Simulation summary

r2SCAN meta-GGA run on BaSn3S4 [Pm] (remark: signs depend on the cell's orientation) finished: second-harmonic coefficient (d33) = -37.6 pm/V, second-harmonic coefficient (d12) = 34.5 pm/V, second-harmonic coefficient (d32) = 22.4 pm/V, second-harmonic coefficient (d11) = 22.0 pm/V, second-harmonic coefficient (d31) = 8.24 pm/V, second-harmonic coefficient (d13) = 3.52 pm/V
r2SCAN meta-GGA run on half-Heusler LuNiSb [F-43m] (remark: signs depend on the cell's orientation) finished: second-harmonic coefficient (d14) = -217 pm/V
r2SCAN meta-GGA run on AgAlO2 [R3m] (remark: signs depend on the cell's orientation) finished: second-harmonic coefficient (d33) = -27.0 pm/V, second-harmonic coefficient (d31) = -12.0 pm/V, second-harmonic coefficient (d22) = -1.81 pm/V
r2SCAN meta-GGA run on Zn2SiO5 [Imm2] (remark: signs depend on the cell's orientation) finished: second-harmonic coefficient (d31) = -0.51 pm/V, second-harmonic coefficient (d32) = 0.36 pm/V, second-harmonic coefficient (d33) = -0.20 pm/V
r2SCAN meta-GGA run on TlZnPO4 [P21] (remark: signs depend on the cell's orientation) finished: second-harmonic coefficient (d22) = 2.62 pm/V, second-harmonic coefficient (d23) = -1.24 pm/V, second-harmonic coefficient (d16) = -0.72 pm/V, second-harmonic coefficient (d14) = 0.26 pm/V
r2SCAN meta-GGA run on ZrTiSnO6 [P42nm] (remark: signs depend on the cell's orientation) finished: second-harmonic coefficient (d31) = 2.89 pm/V, second-harmonic coefficient (d33) = 1.35 pm/V
r2SCAN meta-GGA run on Ca2YBiO6 [R3] (remark: signs depend on the cell's orientation) finished: second-harmonic coefficient (d22) = 7.07 pm/V, second-harmonic coefficient (d33) = -5.85 pm/V, second-harmonic coefficient (d31) = 3.29 pm/V, second-harmonic coefficient (d11) = 2.61 pm/V
r2SCAN meta-GGA run on CsDySiS4 [P212121] (remark: signs depend on the cell's orientation) finished: second-harmonic coefficient (d14) = -0.71 pm/V
r2SCAN meta-GGA run on Rb2TiF6 [P63mc] (remark: signs depend on the cell's orientation) finished: second-harmonic coefficient (d31) = 0.06 pm/V, second-harmonic coefficient (d33) = -0.03 pm/V
r2SCAN meta-GGA run on Ca4As2S [I-42d] (remark: signs depend on the cell's orientation) finished: second-harmonic coefficient (d14) = 3.92 pm/V
r2SCAN meta-GGA run on KCa2(HPO4)(H2PO4)3·2H2O [P1] (remark: signs depend on the cell's orientation) finished: second-harmonic coefficient (d32) = 0.04 pm/V, second-harmonic coefficient (d16) = -0.03 pm/V, second-harmonic coefficient (d11) = -0.02 pm/V, second-harmonic coefficient (d22) = -0.01 pm/V
r2SCAN meta-GGA run on 4H-PbI2 (remark: signs depend on the cell's orientation) finished: second-harmonic coefficient (d33) = -2.33 pm/V, second-harmonic coefficient (d31) = -1.27 pm/V